Calculated properties

dissociative electron ionisation of an isolated NCO molecule giving neutral CO, N⁺ and 2 outgoing electrons, parent molecule: the neutral radical of the isocyanato ligand by B2GP-PLYP-D3(BJ)//ωB97X-D3(BJ) (remark: not checked against measurements) → thermochemical threshold energy at 0 K 16.92 eV
gas-phase ion-pair formation e⁻ + BMe(NMe2)2 → B(NMe2)2⁺ + CH3⁻ + e⁻ by ωB97M-V//ωB97X-D3(BJ) (remark: not checked against measurements) → thermochemical threshold energy at 0 K 9.13 eV
gas-phase ion-pair formation e⁻ + Mo(dmae)2 → Mo(dmae)⁺ + dmae⁻ + e⁻, dmae: 2-dimethylaminoethoxo by r2SCAN-D4//ωB97X-D3(BJ) (remark: not checked against measurements; a ground state's spin is unsure) → thermochemical threshold energy at 0 K 8.52 eV
dissociative electron capture by gaseous RuO2F2 to give RuO2F + F⁻ by r2SCAN-D4//ωB97X-D3(BJ) (remark: not checked against measurements) → thermochemical threshold energy at 0 K 0.08 eV
dissociative electron ionisation of an isolated LaF2 molecule giving neutral LaF, F⁺ and 2 outgoing electrons by PBE0-D3(BJ)//ωB97X-D3(BJ) (remark: not checked against measurements) → thermochemical threshold energy at 0 K 23.96 eV
gas-phase dissociative ionization e⁻ + Mo(NtBu)H2 → MoH2⁺ (rearranged) + NtBu + 2 e⁻ by CCSD(T)//ωB97X-D3(BJ) (remark: not checked against measurements; a large triples correction) → thermochemical threshold energy at 0 K 11.77 eV
gas-phase ionizing electron–GaH2(NiPr2) collision yielding GaH2 + NiPr2⁺ + 2e (fragment ion rearranged) by B2GP-PLYP-D3(BJ)//ωB97X-D3(BJ) (remark: not checked against measurements) → thermochemical threshold energy at 0 K 8.54 eV
the gas-phase dissociative ionization e⁻ + MoO2Cl(NEtMe) → MoOCl(NEtMe) + O⁺ + 2 e⁻ by PBE0-D3(BJ)//ωB97X-D3(BJ) (remark: not checked against measurements; a ground state's spin is unsure) → thermochemical threshold energy at 0 K 20.15 eV
gas-phase ion-pair formation e⁻ + NbEtCl4 → NbCl4⁻ + C2H5⁺ + e⁻ by r2SCAN-D4//ωB97X-D3(BJ) (remark: not checked against measurements) → thermochemical threshold energy at 0 K 7.38 eV
gas-phase dissociative ionization e⁻ + SnCl3(OSiMe3) → SnCl3 + OSiMe3⁺ (rearranged) + 2 e⁻ by ωB97M-V//ωB97X-D3(BJ) (remark: not checked against measurements) → thermochemical threshold energy at 0 K 9.83 eV
the gas-phase dissociative ionization e⁻ + AlBr3(NCMe) → AlBr3⁺ + MeCN + 2 e⁻, NCMe: acetonitrile by CCSD(T)//ωB97X-D3(BJ) (remark: not checked against measurements) → thermochemical threshold energy at 0 K 11.73 eV
gas-phase negative ion formation via e⁻ + TeI3 → TeI2⁻ + I by r2SCAN-D4//ωB97X-D3(BJ) (remark: not checked against measurements) → thermochemical threshold energy at 0 K -1.92 eV